DFT results

According to r2SCAN on HSE06 geometries, the (Va_O–Ta_Zr) defect complex in baddeleyite (O2Zr) (charge 0, spin 1/2, on the O site with 4 Zr at a mean 2.21 Å, about C1 symmetry, nucleus: Zr with 6 O at 2.08 to 2.22 Å, 3.34 Å from the atom with the most spin) has a ∫(ρ↑ − ρ↓) dV over the atom's Voronoi cell of 0.042 electrons.

At the DD-RSH-CAM level, Ta_i in zircon-type HfO4Si (remark: a lower state may be missing; spin-orbit coupling matters here, and is left out; less sure for a partly filled d or f shell; this method missed its lab check) shows a trap level Et − Ev (-1/-2) of 7.40 eV, a trap depth Ec − Et (-1/-2) of 1.49 eV, a trap level Et − Ev (-4/-5) of 7.74 eV and a trap depth Ec − Et (-4/-5) of 1.15 eV.

According to r2SCAN molecular dynamics, the recoil ejection of MoH from the surface of surface obtained by adding 4.8 H atoms per nm² to bare Mo(110) (MoH with its shared ligands kicked outward normal to the surface, its Mo bonded to 10 surface Mo and 1 surface H atoms, its H atoms making 2 bonds to surface Mo, Mo 1.10 Å under the uppermost atom, 0.84 nm², 0 K, one run at 7.958 eV recoil) has an outgoing angle θ_out measured from the normal as the Mo gets clear of the surface of 8 deg, an E∥ of Mo as it clears the surface of 0.01 eV, a kinetic energy in the slab upon escape of the molybdenum atom of 0.26 eV and a max atomic displacement (slab atoms, at the time of Mo escape) of 0.48 angstrom.

At the HSE level, the (Cu_i–Sn_Si) defect complex in α-quartz O2Si (charge +2, spin 1/2, about C1 symmetry, nucleus: O with 1 Si at 1.67 Å, 1 Cu at 1.87 Å and 1 Sn at 2.00 Å, 1.87 Å from the atom with the most spin) shows a ¹⁷O A-tensor eigenvalue of smallest magnitude of -21.3 MHz, a principal component of A(¹⁷O) with the second-largest magnitude of -21.6 MHz, a largest-magnitude principal value of the ¹⁷O hyperfine tensor of -55.9 MHz and an A_iso^core(¹⁷O) of 8.24 MHz.

According to RPBE//r2SCAN+rVV10, the reaction H* + H* → H2(g) (recombinative desorption) at two bonded surface atoms (Al-H and Sb-H) on AlSb (110) surface, otherwise clean (lateral cell area of 1.61 nm²) (remark: not checked against measurements) has a reaction energy including product desorption of -0.18 eV, a reaction energy ΔE before by-product desorption, products adsorbed of -0.11 eV and a desorption energy of the gas-phase product of -0.07 eV.

At the r²SCAN level, an O atom (bonded to 2 Ga and 1 Zn; 3.92 Å from the defect) at interstitial H (charge -1; as a hydroxyl; nearest metals Ga at 2.4 Å, Ga at 2.4 Å, Ga at 2.7 Å, Zn at 2.8 Å and Ga at 3.1 Å) in amorphous gallium zinc oxide with an atomic Ga:Zn ratio of 2:1 (remark: such values missed their lab check; a learned potential made the glass; metals trap two of the electrons; includes a lasting rearrangement of the glass) shows a C_Q (e²qQ/h) of ¹⁷O of 5.23 MHz and a quadrupolar asymmetry parameter ηQ of 0.64.

At the DD-PBE0 on HSE06 geometries level, the (Li_Ga–B_Ga) defect complex in hexagonal GaN (charge -1, spin 1/2, about C1 symmetry, nucleus: N with 1 B at 1.65 Å and 3 Ga at 2.00 to 2.01 Å, 2.51 Å from the atom with the most spin) shows a ¹⁴N Fermi contact hyperfine constant of 15.0 MHz, a dipolar hyperfine coupling T of ¹⁴N (A∥ = A_iso + 2T) of 4.22 MHz, a ¹⁴N quadrupole coupling constant e²qQ/h of 0.89 MHz and a ∫(ρ↑ − ρ↓) dV over the atom's Voronoi cell of 0.079 electrons.

According to r2SCAN ΔSCF on r2SCAN+rVV10 geometries, a surface Co atom (bonded to 9 Co, and to Ta of the adsorbate; 0.1 Å below the adsorbate-free surface's top heavy atom) beside intact adsorbed TaCl5 on bare Co(0001) (coverage 1.19 per nm²) (remark: its lab check passed, but had no case like this; its calibration, in a metal, may not carry over; about the mean of a spin-split line) has a Co 2p3/2 binding energy (referenced to the Fermi level, calibrated to one measured line) of 778.49 eV.

According to HSE06//r2SCAN+rVV10, the removal of one surface atom as SiBr3(g) on Si(111)(2×2) + 10.4 Br/nm², adsorbed on the bare adatom–rest-atom surface (A = 1.53 nm² per surface cell) (remark: not checked against measurements; a rebuilt layer, which a real surface needn't reach; an upper bound) has an E_removal (easiest site found, any ligands from the surface) of 1.44 eV.

At the ωB97M-V//ωB97X-D3(BJ) level, gaseous MgCp(iPr) (name: (cyclopentadienyl)(isopropyl)magnesium) (remark: the ion is at best metastable) shows a magnesium 3s content of the orbital containing the added electron in the relaxed negative ion of 43 %, a carbon 2p content of the orbital containing the added electron in the relaxed negative ion of 9 %, a carbon 2s content of the orbital containing the added electron in the relaxed negative ion of 5 %, a fraction of the relaxed anion's excess-electron orbital outside the occupied free-atom shells of 42 % and an excess-electron orbital RMS radius (optimised anion) of 3.2 angstrom.

At the rev-vdW-DF2 level, the band of the rock of NH2 bonded to Si (the 2nd highest in wavenumber of 3 such; one mode per cell) at the reacting site before the step N-H* + N-Hf(NH2)3* → (N)2Hf(NH2)2* + NH3 (earlier: HfCl4 binds at N-H and loses Cl as HCl, then NH3 replaces the grafted group's Cl with NH2, releasing HCl (three times)) on β-Si3N4(0001) with 6.0 NH2 and 6.0 NH per nm² (1.5 nm² cell) (remark: such values missed their lab check in r2SCAN+rVV10) shows a harmonic frequency of 922 cm⁻¹.

According to HSE, the (P_Si–N_O) defect complex in O4SiZr (I4_1/amd) (charge +1, spin 1/2, about Cs symmetry, nucleus: O with 1 Si at 1.63 Å and 2 Zr at 2.12 to 2.32 Å, 2.82 Å from the atom with the most spin, mean of 2 alike) has a ¹⁷O A-tensor eigenvalue of smallest magnitude of -2.96 MHz, a principal component of A(¹⁷O) with the second-largest magnitude of -3.10 MHz, a largest-magnitude principal value of the ¹⁷O hyperfine tensor of -15.2 MHz and an A_iso^core(¹⁷O) of 3.08 MHz.

According to HSE, the (Va_Mg–Ga_Mg) defect complex in magnesium oxide MgO (Fm-3m) (charge +1, spin 1, about C2v symmetry, nucleus: Mg with 6 O at 2.01 to 2.23 Å, 2.23 Å from the atom with the most spin, mean of 2 alike) has a CQ(²⁵Mg) of 6.34 MHz, an electric field gradient asymmetry parameter of 0.07, a ∫(ρ↑ − ρ↓) dV over the atom's Voronoi cell of 0.008 electrons, a s-orbital spin population in the atom's PAW sphere of -0.002 electrons, a p-projected spin magnetization within the atom's PAW sphere of 0.001 electrons and a d-projected spin magnetization within the atom's PAW sphere of 0.003 electrons.

According to LAK + Landauer transport, Co substituting for Ti at the (131) twin boundary in C54 TiSi2 (solute density 1.37 per nm², axis labels chosen so that a < b < c) (remark: the same calculation in r2SCAN missed its lab check on pure metals' clean boundaries; may not be converged) has a change in specific resistance relative to the clean grain boundary of 0.070 fΩ m², an AR of 1.98 fΩ m², an electron reflection coefficient R (mean) of 55.4 % and a G/A (Landauer) of 0.2799 ×10¹⁵ S/m².

At the TASK on r2SCAN geometries level, β-Ga2O3 (C2/m) with Se on 4.17% of the Ga sites (1.6×10²¹ cm⁻³) (periodic array of neutral dopants, site beside 4 O, at the undoped r2SCAN lattice, site symmetry m, no spin-orbit coupling) (remark: not checked against measurements; another form is close in energy, and other methods may prefer it) shows a calculated average majority-spin Se p-level energy in the gap above the valence-band edge of 1.99 eV, a calculated E_min − E_VBM of the majority-spin Se p in-gap band of 1.96 eV, a calculated E_top of the majority-spin Se p gap level − E_VBM of 2.02 eV, an occupied fraction of the majority-spin Se p-derived defect level in the energy gap of 100 % and a Se weight of the majority-spin Se p gap level of 47 %.

According to harmonic transition-state theory on optB88-vdW//rev-vdW-DF2, the reaction Rh(C2H4)(Cp)* → Rh(C2H4)* + (Cp)* on Rh(100) (remark: the same calculation in rev-vdW-DF2 missed its lab check on barriers; a bond is so stretched that an adsorbate may be little more than its pieces; a pose with a barely broken bond is lower; the barrier may be far too high, as the path may not begin at the reactant's lowest pose) has a lg(k_fwd/s⁻¹) at 200 °C of 5.7, a lg(k_fwd/s⁻¹) at 300 °C of 7.1 and a lg(k_fwd/s⁻¹) at 400 °C of 8.1.

According to ωB97M-V/SMD//B3LYP-D4, the third intermediate in the aqueous cleavage of the Si-O bond of SiF3-OSiH3 (a cluster model of SiO2) by F⁻ (6 further explicit waters, etchant at 1 mol/L, associative path; at this point: adduct) has a Si-O Wiberg bond order (bond to the leaving group) of 0.54, an IAO charge on the central Si atom of 1.95 e and an IAO atomic charge on the departing O atom of -1.02 e.

According to harmonic transition-state theory on r2SCAN+rVV10//rev-vdW-DF2, the reaction HCl* → Cl* + H* on Ru/Si-terminated CsCl-type RuSi(110) precovered with 8.2 Cl per nm² (0.97 nm² cell) (remark: the same calculation in rev-vdW-DF2 missed its lab check on clean surfaces' barriers; the layer has a lower arrangement that the search missed; the surface itself rearranges; the layer rearranges into a higher form than its reference, and a lower one may exist; the search may have missed a lower arrangement of the layer) has a log10 of the reactive sticking coefficient at 300 °C, neglecting site blocking by the layer of -6.2.

According to B2GP-PLYP-D3(BJ)//ωB97X-D3(BJ), the gas-phase dissociative ionization e⁻ + BH(tBu)2 → B(tBu)2⁺ + H + 2 e⁻ (remark: not checked against measurements) has a thermodynamic energy threshold E_thr at 0 K of 9.74 eV.

According to LAK ΔSCF on r2SCAN geometries, a Ga atom (neighbours O at 1.82, 1.93 and 1.94 Å; H at 1.54 Å; nearest metal Zn at 3.09 Å; 1.54 Å from the defect) at an O vacancy holding one H (charge +1; as H on metal; the missing O was bonded to 2 Ga and 1 Zn; nearest metals Ga at 1.8 Å, Ga at 2.7 Å, Zn at 3.0 Å, Zn at 3.5 Å and Ga at 3.6 Å) in amorphous gallium zinc oxide with an atomic Ga:Zn ratio of 1:1 (remark: not checked against measurements; a learned potential made the glass; without the cell's charged background, about 0.2 eV higher per unit of positive charge) has a Ga 2p core-level binding energy shift relative to the Ga average in the defect-free film of 0.46 eV.

According to rev-vdW-DF2, SiHI2* → SiI2* + H* on N-precovered, Si-terminated Mo3Si(110) (14.8 N/nm²) (lateral cell area: 1.35 nm²) (remark: this method missed its lab check on clean surfaces' barriers; the layer has a lower arrangement that the search missed; the surface itself rearranges; counts from the reactant's rearranged layer; the top may be too high, as its layer is in a higher form than the reactant's; may include a further rebuilding of the surface) has a change in transition-state energy from the clean surface, with both energies relative to the gas of 0.94 eV.

According to RPBE//r2SCAN+rVV10, the reaction Cl(g) → Cl(surface) on Au(111) + 1.1 Cl/nm² (adsorbed on the bare surface) (A = 0.87 nm² per surface cell) (remark: r2SCAN+rVV10 missed its lab check) has a coverage-averaged reaction energy, 0 → this coverage of -1.84 eV.

At the RPBE at r2SCAN's lattice level, the (O_C–C_Si) defect complex in 3C-CSi (F-43m) (3C polytype, charge +2, C3v symmetry, local vibrational mode: the only one, 2-fold degenerate) (remark: may lie within the host's longitudinal optical band) shows a harmonic vibrational frequency of 1020 cm⁻¹.

According to rev-vdW-DF2, the reaction Ru(PhEt)(chd)* → Ru(cyclo[C(CH2CH2)CHCHCHCHCH])(chd)* + H* on Ru(10-15) precovered with 5.9 O per nm² (1.69 nm² cell, PhEt: ethylbenzene, chd: 1,3-cyclohexadiene) (remark: the layer rearranges into a higher form than its reference, and a lower one may exist; the search may have missed a lower arrangement of the layer) has a transition-state C–H bond length for the bond being broken of 1.60 angstrom, a ν‡ (magnitude of the imaginary frequency, fixed slab) of 683 cm⁻¹, a q_Bader(ads) at the TS of -0.41 e and a ΔZPE‡ (forward) of -0.13 eV.

According to LAK on r2SCAN geometries, an O atom (bonded to 3 Ga; 3.10 Å from the defect) at an O vacancy holding one H (charge +1; as H on metal; the missing O was bonded to 3 Ga; nearest metals Ga at 1.9 Å, Ga at 1.9 Å, Ga at 2.2 Å, Ga at 3.2 Å and Ga at 3.4 Å) in Ga2O3 with an amorphous structure (remark: such values missed their lab check; a learned potential made the glass) has a C_Q (e²qQ/h) of ¹⁷O of 4.92 MHz.

According to r²SCAN, brittle cleavage parallel to the (111) crystallographic plane of beryllium selenide BeSe (F-43m) (cleaved between atomic layers 2.24 Å apart, one surface Be-terminated and the other Se-terminated) has a rigid-body separation energy E_sep at a crack opening of 0.15 Å of 0.084 J/m2, a rigid-body separation energy E_sep at a crack opening of 0.3 Å of 0.280 J/m2, a rigid-body separation energy E_sep at a crack opening of 0.45 Å of 0.532 J/m2, a rigid-body separation energy E_sep at a crack opening of 0.6 Å of 0.808 J/m2, a rigid-body separation energy E_sep at a crack opening of 0.65 Å of 0.902 J/m2 and a rigid-body separation energy E_sep at a crack opening of 0.8 Å of 1.183 J/m2.

At the r2SCAN+rVV10 level, an O dangling bond (backed by one Hf) with F in place of the O near the interface of amorphous HfO2 on monolayer MoS2 (2.0 Å into the amorphous HfO2 from interface 1) (remark: one site in one model; not checked against measurements) shows a passivation reaction energy (negative if exothermic) exchanging atoms with F2 molecules and O2 molecules (Fermi level at mid-gap of monolayer MoS2) of -3.23 eV.

According to r2SCAN+rVV10, perovskite CaTiO3:Ba,Hf (6 Ba_Ca + 6 Hf_Ti per 8 f.u.) (single quasirandom supercell with P1 symmetry at zero stress) (remark: not checked against measurements) has an O character of the VBM of 0.99, a relative contribution of Ti orbitals to the CB edge of 0.68, a relative contribution of Hf orbitals to the CB edge of 0.21 and a relative contribution of O orbitals to the CB edge of 0.07.

At the harmonic transition-state theory on optB88-vdW//rev-vdW-DF2 level, the dissociation of adsorbed Hf(N(CH3)2)3 into adsorbed Hf(N(CH3)2)2 and N(CH3)2 on Hf/N-terminated HfN(100) (remark: the same calculation in rev-vdW-DF2 missed its lab check on barriers) shows a lg(k_fwd/s⁻¹) at 200 °C of 2.2, a lg(k_fwd/s⁻¹) at 300 °C of 4.2, a lg(k_fwd/s⁻¹) at 400 °C of 5.5 and a log₁₀(k_−1/s⁻¹), reverse step, per site with θ = 1 for each reacting adsorbate, T = 300 °C of 3.6.

According to r2SCAN with semicore states, an O atom (bonded to 3 In and 1 Zn at 2.11 to 2.39 Å) in amorphous In-Zn oxide (In:Zn = 2:1) (defect-free, quenched sample 7) (remark: such values missed their lab check; a learned potential made the glass) has a C_Q (e²qQ/h) of ¹⁷O of 2.92 MHz.

At the ωB97M-V/SMD//B3LYP-D4 level, the aqueous SiH2(GeH3)-GeH3 + OH⁻ reaction (Si–Ge cleavage, SiGe cluster model) (1 additional explicit water molecule(s), etchant 1 mol/L, associative pathway) (remark: this method missed its lab check; the change with temperature is unreliable; with so few waters the barrier may be far off; ωB97M-V's barriers for Ge and SiGe are far above those from measured etch rates) shows a Gibbs free energy of activation ΔG‡ at 80 °C for the greatest climb from the reactants or any previously reached minimum of 46.8 kJ/mol and a per-bond log10 TST rate (rate in s⁻¹) for 1 M etchant at T = 80 °C of 5.9.

According to r2SCAN+rVV10 on rescaled r2SCAN geometries, interstitial He in TaN (P-62m) (most stable site, He taken from He gas) (remark: not checked against measurements) has an energy of solution ΔE_sol (ZPE not included) of 4.94 eV and an energy of solution corrected for zero-point vibrations using r2SCAN frequencies of 5.03 eV.